First-principles data

Task: estimate the CHGNet 0.3.0 (machine-learned potential) result for rhombohedral InCu3O2 (R-3m, no. 166) ((0001)-plane biaxial strain: +1.2%).
Answer: volume 15.0 Å³/atom